DFT results

MgNi2Cu3 (space group R-3m), (0001) surface, 18.8 Å film by DFT-HSE06 -> workfunction 4.05 eV
Au2Mg5Ba(100) slab (space group Immm), film thickness 10.8 Å by DFT-r2SCAN -> workfunction 3.26 eV
PtTe5(100) slab (space group Cmmm), film thickness 8.2 Å by DFT-r2SCAN -> workfunction 4.78 eV
Cu2AgPd3(10-10) slab (space group P-3m1), film thickness 9.4 Å by r2SCAN+SOC -> workfunction 4.75 eV
NbTa2P(010) slab (space group Cmcm), film thickness 14.4 Å by DFT-HSE06 -> workfunction 4.44 eV
Ni5Ge, (100) slab, approximately 11 Å thick, with Co on the outermost Ni sites by DFT (LDA) -> workfunction 4.37 eV
RhMgSb(110) slab (space group F-43m), film thickness 13.1 Å by DFT-PBEsol -> workfunction 4.20 eV
GaTi3, (111) slab, approximately 9 Å thick, with Au on the outermost Ga sites by DFT (LDA) (remark: doubtful) -> workfunction 4.56 eV
ZrAg2In (space group Fm-3m), (110) surface, 7.1 Å film by rev-vdW-DF2 -> workfunction 4.59 eV
AuAl (space group Pnma), (010) surface, 8.8 Å film by LDA+SOC -> workfunction 4.56 eV
AuPtRhTi(100) slab (space group I-4m2), film thickness 5.9 Å by DFT-r2SCAN -> workfunction 4.67 eV
GaCuAuSc(110) slab (space group F-43m), film thickness 6.7 Å by EV93 -> workfunction 3.54 eV
PtMo4Ta5(110) slab (space group P4/mmm), film thickness 9.1 Å by DFT-HSE06 -> workfunction 4.71 eV
BiInAu2Ba(100) slab (space group I-4m2), film thickness 4.7 Å by HISS+SOC -> workfunction 3.49 eV
AlAg(001) slab (space group P2_1/m), film thickness 6.6 Å by DFT-r2SCAN (remark: doubtful) -> workfunction 4.27 eV
Ni2Si (space group Pmmn), (010) surface, 5.6 Å film by DFT-PBEsol -> workfunction 5.05 eV [measured: Ni2Si (Pnma): work function 4.9 eV]
Rh2FeTi3(101) slab (space group P4/mmm), film thickness 5.6 Å by DFT-HSE06 -> workfunction 3.49 eV
W4SnS10 (space group Cm), sheet, 2 layers by rVV10 -> workfunction 5.58 eV
Al3CoLa3Si2(10-10) slab (space group P-62m), film thickness 6.1 Å by r2SCAN+rVV10 -> workfunction 3.05 eV
SrKSb(10-10) slab (space group P6_3/mmc), film thickness 15.0 Å by SCAN+rVV10 (remark: doubtful) -> workfunction 3.63 eV
Ni2PdPt(11-20) slab (space group R-3m), film thickness 5.3 Å by DFT-PBEsol -> workfunction 4.97 eV
Ir5Mo4V(110) slab (space group P4/mmm), film thickness 7.7 Å by DFT-HSE06 -> workfunction 4.73 eV
Ga3Pd2Mg2(001) slab (space group C2/m), film thickness 6.2 Å by r2SCAN+SOC -> workfunction 4.26 eV
Ni6CoHf2, (001) slab, ≈12-Å-thick layer with the outermost Ni substituted by Ru, indices in the ordered crystal's lattice basis by DFT-HSE06 -> workfunction 5.14 eV
PdMoHf4(110) slab (space group P4/mmm), film thickness 11.7 Å by DFT-PBEsol -> workfunction 4.27 eV
Cs2VCl4Br2 (space group I4/mmm), (100) surface, 11.0 Å film by DFT (LDA) -> workfunction 5.72 eV
SrLaAgIn (space group F-43m), (110) surface, 5.5 Å film by DFT-PBEsol -> workfunction 3.00 eV
In6Au12Pd(0001) slab (space group R-3), film thickness 8.0 Å by r2SCAN+SOC -> workfunction 4.58 eV
Ti5Mg(11-20) slab (space group P-6m2), film thickness 8.8 Å by DFT-PBEsol -> workfunction 3.40 eV
RhIr2(001) slab (space group Immm), film thickness 4.0 Å by HISS -> workfunction 4.19 eV
In3PdIr2Mg3(10-10) slab (space group P-62m), film thickness 13.3 Å by r2SCAN+SOC -> workfunction 4.14 eV
ScPd2Ga (space group P63/mmc), (10-10) surface, 7.4 Å film by DFT-r2SCAN -> workfunction 3.89 eV